First-principles data

ilmenite-type ZnTiO$_{3}$ [R$\bar{3}$, #148]
functional: PBE
volume: 10.6 Å³/atom

hexagonal ScAl$_{2}$As$_{3}$ [P$\bar{6}$m2, #187]
functional: PBEsol
lattice constant a: 3.742 Å
lattice constant c: 9.264 Å

orthorhombic PdNiSi$_{2}$(010) surface [Pmc2$_{1}$, #26], 5.9 Å slab
functional: LDA
work function: 4.59 eV

Fe2CoPt2Ni3 [C2/m], Zn substituting for Fe (site 1 of 2), 25% Zn
functional: r2SCAN+rVV10
density of states within about 0.4 eV of the Fermi level: 0.583 states/eV per atom
spin polarisation near the Fermi level: -49.29 %
net spin moment of the cell: 18.86 μB
largest spin moment on one atom: 3.301 μB

Bi, (0001) film, about 8 Å thick
functional: PBE+D3(BJ)+SOC
remark: doubtful
work function: 3.90 eV

rhombohedral BN, two-dimensional (2D) nanosheet, 4 layers thick
functional: vdW-DF-cx
cleavage energy: 0.57 J/m2

SnGeSi2O8 [P1]
functional: r²SCAN
formation energy: -2.31 eV/atom

BaTlSiH [P3m1], (11-20) surface, 9.0 Å film
functional: PET-MAD-S 1.6 (machine-learned potential)
surface energy: 0.68 J/m2

tetragonal InGaN$_{2}$(110) surface [I$\bar{4}$2d, #122], 5.1 Å slab
functional: RPBE
remark: doubtful: it includes the strain energy of another functional's geometry
surface energy: 1.37 J/m2

TiSiC2 [P63mc], (10-10) surface, 8.3 Å film
functional: PBE
surface energy: 1.75 J/m2

rhombohedral Pt$_{2}$Cu$_{3}$(10$\bar{1}$1) surface [R$\bar{3}$m, #166], 4.6 Å slab
functional: PBEsol
density of states within about 0.2 eV of the Fermi level: 0.896 states/eV per atom

simple cubic Ge, substitutional silicon, 1 of 32 replaced
functional: LAK
density of states within about 0.4 eV of the Fermi level: 0.428 states/eV per atom